DFT (r2SCAN) predicts that the (110) surface of Gd2Cu2In (P4/mbm) (ending in half a plane of Gd over 2 In) has a work function φ of 3.76 eV.